Relaxed structures from a DFT study of these cases:
- N on Si's site with added H near the interface of nitrided SiO2 on Si(001)
- N on Si's site near the interface of nitrided SiO2 on Si(001)

They can include metastable forms and reference structures, such as a clean host or a free molecule. Learned potentials proposed many of the starting structures, and made any amorphous part.

A periodic cell (H6N10O79Si168, charge -1, net moment 1 μB), relaxed in r2SCAN:
263
Lattice="12.1738 0 0 0 12.1738 0 0.1774 0.0424 29.7856" pbc="T T T"
O 0.731 5.764 0.13
O 4.858 9.876 0.164
O 7.217 2.596 0.296
Si 10.699 11.725 0.326
Si 1.622 0.288 0.375
Si 8.764 3.054 0.562
O 1.277 3.402 0.63
Si 4.021 5.388 0.555
Si 10.769 7.891 0.608
Si 6.361 10.388 0.599
Si 5.786 1.919 0.672
Si 8.49 7 0.721
Si 3.413 9.294 0.713
Si 0.062 6.336 1.562
Si 9.784 1.259 1.732
Si 1.4 2.211 1.75
Si 10.926 9.886 1.817
Si 4.842 3.667 1.901
Si 8.596 4.971 1.885
Si 3.742 7.302 1.867
Si 7.336 8.652 1.886
Si 6.096 0.045 2.01
Si 2.408 10.936 1.973
Si 11.627 1.848 3.104
Si 10.539 5.444 3.095
Si 1.824 6.762 3.12
Si 8.016 0.625 3.224
Si 6.721 4.333 3.197
Si 5.542 7.931 3.234
Si 9.142 9.291 3.246
Si 3.063 2.977 3.251
Si 0.574 10.314 3.253
Si 4.225 11.651 3.303
Si 9.823 7.327 4.446
Si 12.177 0.036 4.541
Si 7.356 2.487 4.535
Si 11.025 3.651 4.529
Si 2.404 4.888 4.488
Si 6.118 6.114 4.597
Si 1.222 8.509 4.585
Si 4.873 9.766 4.568
Si 3.674 1.253 4.693
Si 8.55 11.031 4.665
Si 5.548 1.875 5.949
Si 9.173 3.091 5.906
Si 0.63 4.283 5.916
Si 4.24 5.496 5.883
Si 7.989 6.725 5.875
Si 11.567 7.915 5.913
Si 3.055 9.141 5.923
Si 6.691 10.386 5.943
Si 1.805 0.631 5.959
Si 10.39 11.625 5.974
Si 6.11 0.037 7.303
Si 9.751 1.28 7.313
Si 1.219 2.475 7.303
Si 4.878 3.698 7.284
Si 8.554 4.916 7.284
Si 12.176 6.102 7.282
Si 3.646 7.307 7.275
Si 7.325 8.534 7.258
Si 10.974 9.746 7.273
Si 2.434 10.962 7.284
Si 6.699 4.32 8.648
Si 1.825 6.71 8.65
Si 5.483 7.916 8.62
Si 9.136 9.152 8.626
Si 0.622 10.321 8.637
Si 4.27 11.596 8.625
Si 7.923 0.643 8.674
Si 11.572 1.881 8.673
Si 3.05 3.081 8.655
Si 10.362 5.532 8.664
Si 3.638 1.233 9.984
Si 7.277 2.477 10.02
Si 10.974 3.722 10.026
Si 2.452 4.909 10.035
Si 6.071 6.126 10.04
Si 9.741 7.362 10.031
Si 1.211 8.515 10.034
Si 4.851 9.753 9.966
Si 8.534 10.96 9.999
Si 12.169 12.157 9.952
Si 1.813 0.554 11.305
Si 9.133 3.1 11.345
Si 6.685 10.33 11.315
Si 10.376 11.557 11.342
Si 5.413 1.876 11.378
Si 0.625 4.321 11.399
Si 4.247 5.555 11.445
Si 7.906 6.736 11.384
Si 11.559 7.95 11.425
Si 3.046 9.129 11.368
Si 9.793 1.25 12.625
Si 1.209 2.378 12.606
Si 6.038 12.153 12.626
Si 8.497 4.892 12.738
Si 2.367 10.924 12.736
Si 4.794 3.694 12.798
Si 12.218 6.158 12.792
Si 3.613 7.39 12.832
Si 7.281 8.549 12.758
Si 10.989 9.808 12.812
Si 7.914 0.646 13.842
Si 11.599 1.856 14.034
Si 4.26 11.412 14.005
Si 2.943 2.883 14.076
Si 6.678 4.241 14.117
Si 10.347 5.472 14.077
Si 9.112 9.189 14.095
Si 1.811 6.803 14.195
Si 5.499 7.925 14.197
Si 0.594 10.476 14.278
H 1.783 4.763 14.793
N 1.979 3.818 15.196
Si 3.794 1.078 15.294
Si 7.37 2.354 15.335
Si 8.525 11.143 15.305
Si 10.908 3.608 15.382
Si 9.678 7.285 15.376
Si 5.991 5.981 15.521
Si 12.246 0.234 15.628
Si 1.145 8.584 15.57
Si 4.924 9.782 15.598
Si 5.743 1.245 16.585
Si 9.323 2.442 16.64
Si 10.12 0.054 16.683
Si 7.81 6.907 16.728
Si 6.606 11.191 16.686
Si 2.088 0.973 16.839
Si 11.322 8.103 16.814
Si 2.283 4.033 16.864
Si 3.128 8.765 16.867
H 10.728 9.466 16.928
Si 4.094 5.647 16.973
O 7.175 8.443 17.028
O 3.508 7.186 17.104
O 2.225 2.5 17.487
O 1.149 4.854 17.748
H 5.496 1.82 17.937
O 8.945 3.245 18.073
O 2.431 12.097 18.057
N 9.968 11.368 18.229
O 0.441 10.494 18.353
N 7.192 10.783 18.353
O 4.626 5.38 18.503
Si 7.045 9.081 18.526
N 3.006 9.412 18.512
Si 1.978 10.753 18.839
Si 8.423 6.665 19.016
Si 11.224 7.462 19.135
O 5.589 8.703 19.093
Si 8.477 11.665 19.081
Si 11.215 10.58 19.166
O 8.184 1.095 19.281
Si 0.985 5.221 19.327
O 8.182 8.274 19.381
Si 8.375 2.701 19.488
O 0.492 6.768 19.508
N 10 6.198 19.596
O 7.215 5.859 19.706
Si 4.105 8.76 19.699
Si 3.933 5.668 19.935
O 6.922 3.291 19.959
O 11.958 4.328 19.986
O 2.435 5.024 20.045
N 11.014 9.002 20.004
O 3.759 7.257 20.208
O 1.945 11.002 20.442
O 11.359 11.694 20.363
Si 10.478 4.765 20.551
O 8.773 11.15 20.6
N 9.463 3.286 20.731
Si 6.6 4.726 20.661
O 5.012 4.946 20.919
O 4.117 9.739 21.001
Si 10.111 11.664 21.396
Si 10.789 9.002 21.738
Si 2.93 10.62 21.662
O 7.426 4.931 22.049
O 9.863 0.889 22.075
O 10.686 5.293 22.096
O 9.492 8.166 22.229
Si 9.351 2.402 22.257
O 3.44 12.008 22.319
O 10.516 10.479 22.393
O 12.103 8.481 22.541
O 2.226 9.722 22.798
O 7.886 2.24 22.989
O 5.851 0.546 23.055
O 10.411 3.016 23.296
Si 11.059 4.482 23.447
O 5.511 5.593 23.539
Si 7.11 5.642 23.459
Si 4.32 0.352 23.556
O 0.488 4.391 23.589
O 7.544 7.196 23.597
Si 0.978 9.114 23.603
Si 8.833 8.18 23.719
Si 7.014 1.248 23.949
O 2.942 5.248 24.018
O 3.875 1.797 24.172
O 8.433 9.66 24.283
O 7.935 0.08 24.532
O 0.376 10.28 24.539
O 7.799 4.762 24.628
O 1.43 7.917 24.591
Si 1.613 4.634 24.708
Si 4.407 5.451 24.673
H 9.791 7.607 24.657
O 4.205 11.41 24.729
O 10.399 5.085 24.797
Si 8.754 11.011 25.134
O 10.309 11.471 25.081
O 6.223 1.977 25.211
Si 4.667 2.473 25.446
O 4.697 4.095 25.515
O 1.919 3.296 25.553
Si 9.065 4.664 25.631
O 4.506 6.804 25.554
Si 11.685 10.929 25.722
O 1.095 5.646 25.834
O 5.403 9.395 25.891
Si 0.917 7.221 25.958
Si 4.388 10.654 26.129
O 9.179 3.174 26.25
O 11.528 7.438 26.264
Si 5.302 7.873 26.479
O 0.382 12.062 26.474
O 3.004 9.99 26.678
O 8.367 10.788 26.688
O 8.846 5.697 26.838
O 6.78 7.337 26.775
N 3.807 2.051 26.906
O 11.29 9.893 26.891
Si 2.319 2.934 27.081
O 1.756 7.749 27.221
O 4.862 11.742 27.249
O 9.235 8.238 27.266
Si 10.837 8.425 27.333
O 10.829 1.488 27.494
Si 8.196 7.019 27.473
Si 9.438 2.283 27.586
O 1.185 2.013 27.733
Si 2.9 8.742 27.722
Si 12.273 0.837 27.761
N 8.258 1.075 27.826
H 7.295 1.387 27.79
O 4.35 7.996 27.79
Si 4.224 0.841 28.052
O 2.345 4.25 28.052
Si 8.448 11.571 28.105
O 9.551 3.323 28.842
O 11.366 8.128 28.816
O 9.867 11.334 28.881
O 2.959 0.413 28.975
O 5.365 1.467 29.012
O 7.957 6.784 29.04
O 7.293 10.892 29.016
H 5.099 5.623 29.172
O 2.566 9.213 29.217
N 0.224 0.097 29.341
Si 2.083 4.7 29.608

A periodic cell (H6N10O79Si168, charge -1, net moment 1 μB), relaxed in r2SCAN:
263
Lattice="12.1738 0 0 0 12.1738 0 0.1774 0.0424 29.7856" pbc="T T T"
O 0.729 5.759 0.133
O 4.86 9.871 0.164
O 7.218 2.59 0.301
Si 10.701 11.721 0.325
Si 1.625 0.282 0.375
Si 8.765 3.049 0.566
O 1.276 3.398 0.634
Si 4.02 5.381 0.56
Si 10.769 7.888 0.605
Si 6.363 10.384 0.599
Si 5.786 1.912 0.675
Si 8.49 6.993 0.72
Si 3.415 9.289 0.711
Si 0.06 6.333 1.563
Si 9.785 1.253 1.734
Si 1.401 2.204 1.751
Si 10.924 9.881 1.817
Si 4.841 3.659 1.905
Si 8.594 4.966 1.889
Si 3.74 7.297 1.868
Si 7.335 8.645 1.885
Si 6.096 0.038 2.013
Si 2.408 10.928 1.974
Si 11.628 1.84 3.106
Si 10.537 5.439 3.097
Si 1.822 6.756 3.123
Si 8.016 0.618 3.227
Si 6.719 4.324 3.201
Si 5.54 7.924 3.235
Si 9.139 9.285 3.246
Si 3.061 2.969 3.255
Si 0.573 10.307 3.252
Si 4.225 11.641 3.305
Si 9.821 7.323 4.449
Si 12.176 0.026 4.544
Si 7.353 2.476 4.541
Si 11.022 3.644 4.53
Si 2.4 4.881 4.489
Si 6.114 6.106 4.599
Si 1.218 8.503 4.586
Si 4.871 9.757 4.572
Si 3.67 1.242 4.696
Si 8.547 11.023 4.668
Si 9.172 3.081 5.908
Si 0.627 4.275 5.918
Si 4.235 5.487 5.885
Si 7.986 6.717 5.876
Si 11.565 7.911 5.919
Si 3.05 9.134 5.926
Si 6.689 10.377 5.949
Si 1.802 0.62 5.964
Si 5.542 1.861 5.955
Si 10.389 11.614 5.977
Si 6.1 0.022 7.314
Si 9.748 1.267 7.313
Si 1.213 2.465 7.304
Si 4.872 3.687 7.285
Si 8.552 4.907 7.283
Si 12.17 6.094 7.284
Si 3.639 7.3 7.275
Si 7.326 8.525 7.262
Si 10.974 9.74 7.285
Si 2.428 10.951 7.293
Si 6.696 4.308 8.643
Si 5.476 7.912 8.615
Si 9.135 9.141 8.636
Si 4.256 11.584 8.643
Si 7.919 0.63 8.674
Si 11.567 1.867 8.675
Si 3.043 3.069 8.656
Si 10.358 5.52 8.667
Si 1.818 6.701 8.652
Si 0.619 10.317 8.658
Si 3.623 1.226 9.998
Si 7.276 2.466 10.014
Si 10.96 3.704 10.024
Si 2.44 4.898 10.032
Si 6.074 6.125 10.024
Si 9.735 7.344 10.042
Si 1.201 8.497 10.048
Si 4.844 9.735 9.981
Si 8.53 10.95 10.005
Si 12.166 12.157 9.973
Si 1.803 0.564 11.342
Si 9.12 3.087 11.345
Si 6.678 10.323 11.323
Si 5.416 1.861 11.369
Si 0.618 4.286 11.394
Si 4.252 5.538 11.418
Si 7.895 6.721 11.387
Si 11.551 7.934 11.447
Si 3.029 9.117 11.388
Si 10.365 11.555 11.351
Si 9.795 1.25 12.635
Si 6.035 12.149 12.632
Si 1.181 2.38 12.664
Si 8.49 4.884 12.736
Si 4.822 3.696 12.768
Si 12.128 6.079 12.793
Si 3.648 7.359 12.832
Si 7.278 8.539 12.757
Si 10.97 9.799 12.817
Si 2.36 10.92 12.75
Si 7.906 0.648 13.845
Si 4.246 11.442 14.015
Si 11.535 1.913 14.088
Si 2.967 2.986 14.05
Si 6.683 4.226 14.115
Si 10.305 5.36 14.134
Si 1.728 6.885 14.091
Si 9.1 9.178 14.107
Si 5.508 7.925 14.217
Si 0.576 10.472 14.276
H 1.083 4.055 14.9
N 2.083 4.082 15.125
Si 3.768 1.135 15.28
Si 8.515 11.141 15.306
Si 7.355 2.344 15.353
Si 9.688 7.255 15.351
Si 6.028 5.977 15.525
Si 12.216 0.237 15.616
Si 11.035 3.648 15.577
Si 1.127 8.584 15.605
Si 4.916 9.797 15.597
Si 5.711 1.25 16.582
Si 9.323 2.467 16.607
Si 10.101 0.069 16.681
Si 7.838 6.913 16.729
Si 6.595 11.202 16.688
Si 2.046 0.997 16.805
Si 2.304 4.094 16.835
Si 11.3 8.083 16.82
Si 3.138 8.754 16.858
H 10.716 9.452 16.92
Si 4.149 5.639 16.983
O 3.507 7.163 17.049
O 7.191 8.447 17.02
O 2.138 2.546 17.414
O 1.238 4.956 17.755
H 5.47 1.818 17.939
O 2.413 12.118 18.022
O 8.918 3.245 18.06
N 9.961 11.368 18.224
O 0.439 10.493 18.344
N 7.185 10.787 18.353
O 4.635 5.4 18.525
Si 7.048 9.083 18.518
N 3.006 9.417 18.495
Si 1.978 10.771 18.814
Si 8.43 6.669 19.018
Si 11.227 7.467 19.145
O 5.585 8.7 19.068
Si 8.474 11.668 19.08
Si 11.212 10.586 19.157
O 8.178 1.095 19.291
Si 1.009 5.252 19.338
O 8.177 8.277 19.382
Si 8.372 2.703 19.479
O 0.498 6.791 19.536
N 10.005 6.204 19.6
O 7.223 5.857 19.703
Si 4.107 8.776 19.69
O 6.922 3.292 19.973
O 11.973 4.34 19.955
Si 3.94 5.685 19.958
N 11.011 9.01 20.002
O 2.445 5.041 20.085
O 3.759 7.277 20.211
O 1.96 11.027 20.416
O 11.36 11.697 20.356
Si 10.492 4.762 20.536
O 8.774 11.148 20.597
N 9.471 3.289 20.718
Si 6.611 4.731 20.667
O 5.024 4.965 20.935
O 4.125 9.761 20.985
Si 10.111 11.667 21.389
Si 2.931 10.637 21.646
Si 10.787 9.009 21.735
O 9.862 0.892 22.067
O 7.441 4.942 22.052
O 10.709 5.287 22.082
Si 9.354 2.406 22.245
O 9.491 8.171 22.226
O 3.439 12.017 22.318
O 10.518 10.485 22.391
O 12.1 8.485 22.539
O 2.219 9.731 22.772
O 7.89 2.245 22.983
O 5.854 0.55 23.053
O 10.415 3.016 23.288
Si 11.07 4.478 23.438
O 5.522 5.593 23.545
Si 7.121 5.644 23.464
Si 4.324 0.354 23.554
O 0.498 4.382 23.586
O 7.554 7.197 23.609
Si 0.979 9.123 23.592
Si 8.84 8.185 23.72
Si 7.019 1.253 23.943
O 2.953 5.243 24.014
O 3.878 1.797 24.176
O 8.436 9.665 24.282
O 7.939 0.084 24.529
O 0.383 10.291 24.531
O 7.807 4.759 24.631
O 1.434 7.929 24.584
Si 1.621 4.631 24.705
Si 4.414 5.45 24.674
H 9.805 7.618 24.654
O 4.212 11.408 24.724
O 10.408 5.085 24.786
Si 8.757 11.016 25.132
O 10.312 11.475 25.082
O 6.229 1.979 25.209
Si 4.673 2.473 25.449
O 4.702 4.095 25.519
O 1.924 3.297 25.556
Si 9.078 4.664 25.628
O 4.509 6.803 25.554
Si 11.69 10.931 25.718
O 1.105 5.652 25.823
Si 0.923 7.226 25.949
O 5.41 9.394 25.889
Si 4.395 10.653 26.125
O 9.192 3.176 26.252
O 11.534 7.435 26.262
Si 5.307 7.872 26.478
O 0.385 12.062 26.475
O 3.011 9.991 26.675
O 8.368 10.791 26.686
O 8.861 5.7 26.833
O 6.786 7.334 26.774
N 3.812 2.051 26.91
O 11.298 9.89 26.884
Si 2.323 2.933 27.083
O 1.761 7.752 27.215
O 4.867 11.742 27.246
O 9.239 8.24 27.265
Si 10.842 8.424 27.33
O 10.834 1.488 27.501
Si 8.203 7.018 27.469
Si 9.443 2.284 27.588
O 1.192 2.01 27.735
Si 2.906 8.742 27.719
Si 12.278 0.835 27.763
N 8.261 1.076 27.826
H 7.299 1.388 27.784
O 4.355 7.996 27.789
Si 4.228 0.838 28.053
O 2.344 4.248 28.055
Si 8.45 11.572 28.104
O 9.551 3.322 28.847
O 11.368 8.129 28.814
O 9.87 11.333 28.878
O 2.963 0.406 28.975
O 5.368 1.46 29.015
O 7.963 6.778 29.035
O 7.296 10.89 29.017
H 5.098 5.617 29.178
O 2.569 9.21 29.215
N 0.227 0.092 29.342
Si 2.081 4.696 29.612

A periodic cell (H6N10O79Si168, charge -1, net moment 1 μB), relaxed in r2SCAN:
263
Lattice="12.1738 0 0 0 12.1738 0 0.1774 0.0424 29.7856" pbc="T T T"
O 0.732 5.758 0.124
O 4.858 9.849 0.163
O 7.211 2.591 0.298
Si 10.695 11.714 0.328
Si 1.615 0.282 0.368
Si 4.021 5.376 0.546
Si 8.76 3.042 0.562
O 1.277 3.396 0.627
Si 10.762 7.879 0.593
Si 6.358 10.363 0.604
Si 5.778 1.911 0.663
Si 8.481 6.996 0.724
Si 3.411 9.278 0.714
Si 0.062 6.331 1.554
Si 9.784 1.25 1.732
Si 1.401 2.203 1.745
Si 10.933 9.871 1.808
Si 4.843 3.659 1.897
Si 8.599 4.962 1.88
Si 3.744 7.287 1.865
Si 7.339 8.641 1.9
Si 6.097 0.034 1.998
Si 2.412 10.929 1.965
Si 11.632 1.838 3.099
Si 10.545 5.436 3.088
Si 1.825 6.751 3.116
Si 8.016 0.613 3.217
Si 3.066 2.968 3.246
Si 6.725 4.32 3.192
Si 5.543 7.914 3.235
Si 9.153 9.281 3.245
Si 0.583 10.301 3.244
Si 4.232 11.639 3.296
Si 9.838 7.321 4.444
Si 12.194 0.024 4.53
Si 7.365 2.475 4.531
Si 11.036 3.644 4.523
Si 2.411 4.879 4.483
Si 6.128 6.099 4.594
Si 1.233 8.501 4.58
Si 4.883 9.755 4.564
Si 3.684 1.244 4.684
Si 8.562 11.023 4.659
Si 5.557 1.862 5.944
Si 9.189 3.076 5.898
Si 0.641 4.274 5.913
Si 4.249 5.486 5.878
Si 8.004 6.711 5.865
Si 11.583 7.912 5.915
Si 3.067 9.133 5.918
Si 6.706 10.373 5.937
Si 1.82 0.622 5.952
Si 10.41 11.612 5.96
Si 7.349 8.52 7.248
Si 6.123 0.023 7.297
Si 9.779 1.261 7.295
Si 1.236 2.465 7.298
Si 4.891 3.688 7.275
Si 8.577 4.905 7.271
Si 12.195 6.097 7.28
Si 3.664 7.301 7.268
Si 10.996 9.747 7.277
Si 2.454 10.955 7.278
Si 7.954 0.617 8.646
Si 3.069 3.071 8.648
Si 6.722 4.307 8.626
Si 1.846 6.706 8.647
Si 5.505 7.912 8.609
Si 9.159 9.133 8.623
Si 0.646 10.336 8.642
Si 4.284 11.588 8.627
Si 11.591 1.866 8.666
Si 10.385 5.516 8.659
Si 3.657 1.228 9.987
Si 7.324 2.456 9.97
Si 10.997 3.703 10.017
Si 2.475 4.902 10.028
Si 6.108 6.122 10.015
Si 9.769 7.342 10.033
Si 1.234 8.521 10.022
Si 4.886 9.748 9.969
Si 8.545 10.937 9.988
Si 12.211 12.172 9.976
Si 5.481 1.848 11.32
Si 9.146 3.091 11.321
Si 6.707 10.32 11.341
Si 10.391 11.533 11.311
Si 1.843 0.611 11.359
Si 0.651 4.293 11.389
Si 4.29 5.541 11.411
Si 7.929 6.726 11.382
Si 11.593 7.946 11.418
Si 3.063 9.161 11.355
Si 9.791 1.219 12.568
Si 6.055 12.158 12.639
Si 1.259 2.438 12.71
Si 4.906 3.668 12.714
Si 8.507 4.88 12.725
Si 2.395 10.949 12.746
Si 12.182 6.101 12.762
Si 3.683 7.406 12.777
Si 7.302 8.525 12.778
Si 10.986 9.79 12.795
Si 7.943 0.649 13.835
Si 11.573 1.791 13.975
Si 3.112 2.988 14.028
Si 4.264 11.471 14.04
Si 6.71 4.241 14.121
Si 10.336 5.43 14.073
Si 1.8 6.851 14.087
Si 9.134 9.17 14.117
Si 5.51 7.907 14.223
Si 0.597 10.441 14.241
H 2.368 5.723 14.871
Si 3.834 1.186 15.323
Si 7.51 2.386 15.336
Si 11.228 3.653 15.339
Si 8.553 11.147 15.298
Si 9.674 7.241 15.385
Si 12.255 0.189 15.581
Si 5.897 5.92 15.558
Si 1.12 8.565 15.591
Si 4.925 9.795 15.592
N 0.619 4.096 15.679
Si 5.832 1.291 16.573
Si 9.517 2.512 16.64
Si 10.153 0.062 16.681
Si 7.771 6.878 16.718
Si 6.625 11.208 16.665
Si 2.053 1.009 16.803
Si 3.121 8.751 16.844
Si 1.748 4.073 16.873
Si 3.805 5.539 16.886
Si 11.316 8.028 16.868
O 3.445 7.155 17.034
O 7.178 8.434 17.001
H 10.728 9.394 16.989
O 1.997 2.519 17.454
H 5.594 1.834 17.938
O 2.415 12.098 17.994
O 9.055 3.249 18.091
O 1.162 4.928 18.149
N 9.985 11.369 18.222
N 7.212 10.792 18.326
O 4.221 5.167 18.441
O 0.435 10.482 18.354
Si 7.052 9.091 18.495
N 2.999 9.407 18.48
Si 1.98 10.763 18.801
Si 8.406 6.669 19.007
O 5.589 8.738 19.053
Si 8.491 11.675 19.064
Si 11.208 7.454 19.23
Si 11.215 10.585 19.176
O 8.206 1.105 19.261
O 8.179 8.282 19.358
Si 8.411 2.708 19.477
Si 0.956 5.27 19.691
O 7.152 5.891 19.658
N 9.958 6.196 19.655
Si 4.105 8.751 19.66
O 0.432 6.817 19.798
O 6.945 3.312 19.885
Si 3.846 5.616 19.95
N 10.978 9.025 20.024
O 3.791 7.229 20.109
O 11.923 4.361 20.294
O 2.383 5.088 20.441
O 1.966 11.026 20.401
O 11.358 11.701 20.373
Si 6.593 4.727 20.609
O 8.77 11.165 20.588
Si 10.395 4.799 20.679
N 9.429 3.292 20.777
O 5.009 4.919 20.844
O 4.094 9.7 20.984
Si 10.101 11.677 21.396
Si 2.92 10.609 21.634
Si 10.752 9.021 21.754
O 7.405 4.938 22.004
O 9.847 0.894 22.085
O 10.5 5.341 22.233
O 9.446 8.188 22.222
Si 9.327 2.399 22.289
O 3.442 11.985 22.304
O 10.49 10.497 22.407
O 12.052 8.481 22.566
O 2.182 9.721 22.757
O 7.862 2.23 23.017
O 5.839 0.524 23.066
O 10.385 3.01 23.336
Si 7.087 5.63 23.425
Si 4.302 0.339 23.549
Si 10.998 4.489 23.519
O 5.488 5.551 23.507
O 0.434 4.437 23.597
O 7.494 7.19 23.572
Si 0.955 9.116 23.594
Si 8.791 8.163 23.712
Si 6.993 1.231 23.967
O 2.919 5.233 23.995
O 3.856 1.789 24.156
O 8.411 9.64 24.297
O 0.372 10.282 24.542
O 7.912 0.063 24.555
O 7.794 4.759 24.593
Si 4.385 5.436 24.646
H 9.74 7.556 24.639
O 1.427 7.922 24.578
Si 1.587 4.639 24.698
O 4.168 11.407 24.73
O 10.387 5.037 24.912
Si 8.739 10.992 25.141
O 10.292 11.458 25.08
O 6.195 1.961 25.222
Si 4.639 2.465 25.436
O 1.883 3.293 25.539
O 4.671 4.087 25.502
O 4.497 6.796 25.517
Si 9.004 4.631 25.661
Si 11.667 10.917 25.722
O 1.116 5.656 25.841
Si 0.906 7.227 25.944
O 5.371 9.392 25.881
Si 4.366 10.655 26.129
O 11.511 7.427 26.231
O 9.085 3.132 26.263
Si 5.27 7.866 26.459
O 0.363 12.046 26.481
O 2.984 10.003 26.694
O 8.365 10.761 26.697
O 6.747 7.342 26.776
N 3.776 2.044 26.893
O 8.75 5.646 26.875
O 11.265 9.874 26.883
Si 2.29 2.93 27.065
O 1.712 7.776 27.219
O 9.217 8.197 27.24
O 4.854 11.745 27.243
Si 10.816 8.4 27.312
O 10.802 1.469 27.483
Si 8.153 7.007 27.479
Si 9.404 2.253 27.593
O 1.156 2.013 27.724
Si 2.874 8.745 27.722
Si 12.251 0.831 27.758
H 7.27 1.343 27.797
O 4.311 7.975 27.767
N 8.235 1.041 27.853
Si 4.209 0.843 28.042
O 2.33 4.242 28.042
Si 8.442 11.54 28.115
O 9.544 3.3 28.841
O 11.342 8.099 28.796
O 9.863 11.314 28.889
O 2.946 0.41 28.966
O 5.348 1.475 29.002
O 7.292 10.845 29.018
O 7.921 6.808 29.052
H 5.101 5.615 29.166
O 2.557 9.199 29.225
N 0.214 0.095 29.34
Si 2.08 4.692 29.599
